DFT results

Q: What does r²SCAN+rVV10 give for a surface O atom (bonded to 3 Ru, and to B of the adsorbate; 0.1 Å above the adsorbate-free surface's top heavy atom) beside intact adsorbed BF3 on Ru(0001), with a quarter layer of O in hcp hollows (2×2) (coverage 0.99 per nm²)?
A: The shortest bond length O-Ru is 2.06 Å, the longest bond length O-Ru is 2.18 Å and the bond length O-B (to the adsorbate) is 1.54 Å.